Simulation summary

With r2SCAN, we obtain for N incorporated on the O sublattice (next to 2 Cd, 1 Ga and 1 In) in monoclinic Cd1 Ga1 In1 O4 (No. 8) (1 in 16) a lattice parameter a of 10.91 angstrom, a lattice constant b of 6.167 angstrom, a lattice constant c of 6.434 angstrom, a doped-site bond distance d_avg, averaged over the 4 nearest neighbours of 2.145 angstrom and a lattice volume change on a per-atom basis of 0.653 %.
With r2SCAN, we obtain for TaNbC (P3m1) a lattice parameter a of 3.123 angstrom and a lattice constant c of 4.963 angstrom.
With PBEsol, we obtain for Au substituting for Rh in RhCo2Ni9 (P4/mmm) (1 in 4) a lattice parameter a of 3.511 angstrom, a lattice constant c of 10.49 angstrom, a doped-site bond distance d_avg, averaged over the 12 nearest neighbours of 2.558 angstrom and a lattice volume change on a per-atom basis of 0.568 %.
Calculations on Sn incorporated on the In sublattice (12-fold site) in monoclinic In2 Pd1 Sc1 (No. 12) (1 in 16) with r2SCAN yield a lattice parameter a of 6.394 angstrom, a lattice constant b of 6.402 angstrom, a lattice constant c of 8.533 angstrom, a doped-site bond distance d_avg, averaged over the 12 nearest neighbours of 3.204 angstrom and a lattice volume change on a per-atom basis of 0.142 %.